Computed values

HfCr₂Pd₉ (space group I4/mmm) | PBE | cell length a: 3.963 Å | c-axis lattice parameter: 23.58 Å